| Crystal | Space group | Functional | Average distance from Ti to its 15 nearest neighbors [Å] |
|---|---|---|---|
| MgTi2CuZn2CdSi2 | Amm2, No. 38 | r2SCAN | 3.006 |